Simulation summary

With HSE06, on the structure from r2SCAN+rVV10, we obtain for InSbTe3 in R3m an ion-clamped dielectric constant from the HSE06 hybrid functional of 13.91.
With DFT-HSE06, we obtain for K5CuO4 in P-1 a lattice contribution to the thermal conductivity at 300 K, maximum over all directions (Boltzmann transport, HSE06) of 1.32 W m-1 K-1.
Calculations on Be5Se4S in R3m with r2SCAN+rVV10 yield a modulus of rigidity (G) of 59 GPa and an E of 144 GPa.
Calculations on KLi4Mg2Bi2Sb in R3m with HSE06+D3 yield a calculated direct band gap of 1.75 eV, a ρ of 4.81 g/cc and a formation energy ΔE_cp relative to the most competing phases of 40 meV/atom.
With DFT-r2SCAN, we obtain for a GaP2(0 1 0) slab in Cmc2_1 a γ_surf of 0.05 J m⁻².
Calculations on PaBO4 in I4_1/amd with DFT-r2SCAN yield a ρ of 7.73 g/cc, a formation energy ΔE_cp relative to the most competing phases of 12 meV/atom and an E_coh per atom of 7.28 eV/atom.
With DFT-r2SCAN, we obtain for TiIrSbO6 in P4_2nm (temperature: 300) a max. principal κ_L (300 K, BTE, r2SCAN) of 18.42 W m-1 K-1, an isotope-pure κ_ph at T = 300 K, averaged over directions (BTE, r2SCAN) of 18.17 W m-1 K-1, a 4ph scattering rate Γ_4ph normalised by the total rate for heat-carrying modes at 300 K (BTE with r2SCAN force constants) of 3.5 %, a phonon mean free path at which the normalized cumulative κ_L reaches 0.5 (BTE with r2SCAN, T = 300 K) of 81.0 nm, a lattice thermal conductivity κ_a at 300 K from r2SCAN BTE calculations of 18.42 W m-1 K-1 and a κ_lat,b (300 K, BTE, r2SCAN) of 18.42 W m-1 K-1.
Calculations on Sc3TiB8 in Cmmm with DFT-r2SCAN yield a modulus of rigidity (G) of 177 GPa and an E of 408 GPa.
Calculations on NaCr3Te3 in P6_3/m with DFT-r2SCAN yield a net spin moment of 0.00 Bohr magnetons per atom.
Calculations on Ge3SiO8 in Immm with DFT-r2SCAN yield a cell volume per atom of 8.9 Å3/atom.
Calculations on YBi2O4I in P4/mmm with Meep, on r2SCAN with the gap of HSE06 yield a wire grid polarizer contrast ratio at 248 nm of 28.7 dB and a wire grid polarizer transmission (248 nm) of 42 %.
Calculations on Y2W3O12 (yttrium tungstate) in P-1 (temperature: 300) with DFT-r2SCAN yield a highest directional κ_L at 300 K (r2SCAN) of 1.68 W m-1 K-1, an isotope-pure κ_ph at T = 300 K, averaged over directions (BTE, r2SCAN) of 1.47 W m-1 K-1, a 4ph scattering rate Γ_4ph normalised by the total rate for heat-carrying modes at 300 K (BTE with r2SCAN force constants) of 10.0 %, a phonon mean free path at which the normalized cumulative κ_L reaches 0.5 (BTE with r2SCAN, T = 300 K) of 11.4 nm, a lattice thermal conductivity κ_a at 300 K from r2SCAN BTE calculations of 1.60 W m-1 K-1 and a κ_lat,b (300 K, BTE, r2SCAN) of 1.49 W m-1 K-1.